compound; case; functional; remark; result
gas-phase reaction AlCl(OH)2 → AlCl(OH) + OH; -; a collision-limit estimate on ωB97M-V//PBE0-D3(BJ); not checked against measurements; "upper bound on log10(k∞/s⁻¹) at 200 °C -41.2; upper bound on log10(k∞/s⁻¹) at 300 °C -30.9; upper bound on log10(k∞/s⁻¹) at 400 °C -23.6"
bare TiN(100); "reaction MoCl5 → MoCl4* + Cl* at a full inhibitor layer of butyltrihydroxysilane (bound by Si(nBu)(OH)3 → SiC4H11O3* + ½ H2; 5.6 per nm²), 1.78 nm² cell, gas at 10 Pa"; transition-state theory on optB88-vdW//r2SCAN+rVV10; "not checked against measurements; a surface atom is drawn up, over an unknown barrier; from a constrained structure, not a true saddle; with estimated vibrations"; log10 of the fraction of impinging molecules that react at 400 °C -41.0
polar orthorhombic (Pca21) HfO2 with Al on 6.25% of the cation sites and Nb on 6.25% of the cation sites; (001) film at 0% biaxial strain, one quasi-random Hf28Al2Nb2O64 cell; r2SCAN+rVV10; -; "mass density ρ 9.931 g/cm3; effective polar-mode frequency 306 1/cm"
Ta(CH3)Cl* → Ta(CH3)* + Cl* on the Al-terminated Al3Ta(110) surface; -; r2SCAN+rVV10//rev-vdW-DF2; this method puts whole depositions too far uphill; reaction energy relative to isolated adsorbed species, without coadsorbate interactions 0.76 eV